{"formula": "As5Ba2LaTa", "sg": "P21/m", "xc": "DFT (r2SCAN)", "E_f [eV atom⁻¹]": -1.1}
{"formula": "ScNbMn2Si2", "sg": "P-62m", "xc": "DFT (r2SCAN)", "E_f [eV atom⁻¹]": -0.6}
{"formula": "Al3CoGd3Ge2", "sg": "P-62m", "xc": "DFT (r2SCAN)", "E_f [eV atom⁻¹]": -0.7}
{"formula": "ordered Zr0.75Ti0.25Fe2", "sg": "R3m", "xc": "DFT (r2SCAN)", "E_f [eV atom⁻¹]": -0.2}
{"formula": "KTaS3", "sg": "Cmcm", "xc": "r2SCAN+rVV10", "E_f [eV atom⁻¹]": -1.3}
{"formula": "AgCl6InRb2 double perovskite", "sg": "Fm-3m", "xc": "HSEsol", "E_f [eV atom⁻¹]": -1.5}
{"formula": "AlBr5Cs2", "sg": "I4/mcm", "xc": "r2SCAN+rVV10", "E_f [eV atom⁻¹]": -1.6}
{"formula": "F6MnPd2", "sg": "Aea2", "xc": "r2SCAN+U", "E_f [eV atom⁻¹]": -1.9}
{"formula": "AsBaPd", "sg": "P-6m2", "xc": "DFT (r2SCAN)", "E_f [eV atom⁻¹]": -1.1}
{"formula": "GeTe5Tl2", "sg": "P4/mbm", "xc": "r2SCAN+rVV10", "E_f [eV atom⁻¹]": -0.2}
{"formula": "inverse spinel FeMn2O4", "sg": "Imma", "xc": "r2SCAN+U", "E_f [eV atom⁻¹]": -1.9}
{"formula": "CsK2LiSe4", "sg": "Ccce", "xc": "DFT (r2SCAN)", "E_f [eV atom⁻¹]": -1.1}
{"formula": "FeNa2O3", "sg": "P-1", "xc": "r2SCAN+U", "E_f [eV atom⁻¹]": -1.6}
{"formula": "Cl6OsPd", "sg": "R3", "xc": "DFT (r2SCAN)", "E_f [eV atom⁻¹]": -0.6}
{"formula": "Pt2Sr", "sg": "P63/mmc", "xc": "DFT (r2SCAN)", "E_f [eV atom⁻¹]": -0.9}
{"formula": "cubic perovskite TlNiF3", "sg": "Pm-3m", "xc": "r2SCAN+U", "E_f [eV atom⁻¹]": -2.2}
{"formula": "Fe3O12V2W", "sg": "Cc", "xc": "r2SCAN+U", "E_f [eV atom⁻¹]": -2.0}
{"formula": "AlO6OsSr2", "sg": "Cmmm", "xc": "DFT (r2SCAN)", "E_f [eV atom⁻¹]": -2.6}
{"formula": "ZrMo2O8", "sg": "Pmn21", "xc": "DFT (r2SCAN)", "E_f [eV atom⁻¹]": -2.5}
{"formula": "Ag2Te2Zn", "sg": "P42/nmc", "xc": "DFT (r2SCAN)", "E_f [eV atom⁻¹]": -0.2}
{"formula": "Na4CoH6", "sg": "Im-3m", "xc": "DFT (r2SCAN)", "E_f [eV atom⁻¹]": -0.2}
{"formula": "Cr3SiN", "sg": "Cmcm", "xc": "DFT (r2SCAN)", "E_f [eV atom⁻¹]": -0.4}
{"formula": "Br7Mo3Se", "sg": "P3m1", "xc": "r2SCAN+U+rVV10", "E_f [eV atom⁻¹]": -0.8}
{"formula": "Pt3Zr5", "sg": "P63/mcm", "xc": "DFT (r2SCAN)", "E_f [eV atom⁻¹]": -0.9}
{"formula": "C7H8S2", "sg": "P1", "xc": "r2SCAN+D4", "E_f [eV atom⁻¹]": 0.0}
{"formula": "V3BrCl5", "sg": "Cm", "xc": "DFT (r2SCAN)", "E_f [eV atom⁻¹]": -1.6}
{"formula": "C4Nb5S", "sg": "R3m", "xc": "DFT (PBE)", "E_f [eV atom⁻¹]": -0.6}
{"formula": "La3Os", "sg": "Pnma", "xc": "DFT (r2SCAN)", "E_f [eV atom⁻¹]": -0.2}
{"formula": "BrCuTe2", "sg": "P21/c", "xc": "r2SCAN+rVV10", "E_f [eV atom⁻¹]": -0.2}
{"formula": "manganese(III) oxyhydroxide", "sg": "Cc", "xc": "r2SCAN+U+rVV10", "E_f [eV atom⁻¹]": -1.6, "lab value": "MnO(OH) (monoclinic, P21/c): formation enthalpy = -577 kJ/mol, or -1.5 eV/atom (298 K)"}
{"formula": "DyPt2Sn", "sg": "P63/mmc", "xc": "DFT (PBE)", "E_f [eV atom⁻¹]": -1.0}
{"formula": "AsPtRb", "sg": "P21/c", "xc": "DFT (r2SCAN)", "E_f [eV atom⁻¹]": -0.6}